Calculations on a (110)-oriented surface of Au1 Pt1 Ti1 (No. 107) (9.4 Å film) with HSE yield a density of states within about 0.2 eV of the Fermi level of 0.367 states/eV per atom.

With MN15-L, we obtain for ordered In0.5Ga0.5S (No. 140) a density of states within about 0.4 eV of the Fermi level of 0.098 states/eV per atom.

Calculations on the (100) surface of RbKSc2As2O (I4mm) (4.3 Å film) with HSE12s yield a calculated smallest direct gap of 1.168 eV.

With HSE, we obtain for an Al dopant on a B site in B1 Cu1 Hg2 Se4 (No. 82) (1 in 5) a calculated widest gap near the Fermi level of 0.777 eV and a calculated gap between filled and empty levels of 0.777 eV.

With LDA, we obtain for a neutral Ca vacancy in Ca2Al2Se5 (P-3m1) (36-atom cell) a calculated widest gap near the Fermi level of 0.540 eV and a calculated gap between filled and empty levels of 0.000 eV.

With HSE, we obtain for CdI2-type ZrTe2 a density of states within about 0.4 eV of the Fermi level of 0.180 states/eV per atom.

With r²SCAN, we obtain for the (11-20) surface of Hf3N (P6322) (5.5 Å film) a mean distance to the nearest neighbour of 2.173 Å, a distance between the film's outermost nuclei of 4.262 Å and a shortest distance between two atoms of 2.078 Å.

Calculations on a (100)-oriented surface of Ag1 Co2 Ni1 (No. 139) (7.1 Å film) with GGA-PBEsol yield a calculated band gap of 0.0 eV.

Calculations on a (110)-oriented surface of Ag1 Cu7 (No. 123) (7.4 Å film) with r²SCAN+D3(BJ) (remark: doubtful) yield a density of states within about 0.2 eV of the Fermi level of 0.376 states/eV per atom.

With r²SCAN, we obtain for Se4 Ti5 (No. 87) a density of states within about 0.4 eV of the Fermi level of 0.745 states/eV per atom.

With r²SCAN, we obtain for Cu4Ge2Te5Se (P1) a reflectance at 589 nm of 35.80 %, a refractive index at 589 nm of 3.215, an extinction coefficient at 589 nm of 1.505, a refractive index at 193 nm of 1.922 and an extinction coefficient at 193 nm of 2.114.

Calculations on a neutral O vacancy (4-fold site) in CaWO4 (P2/c) (24-atom cell) with r²SCAN+D3(BJ) yield a calculated widest gap near the Fermi level of 2.329 eV and a calculated gap between filled and empty levels of 1.311 eV.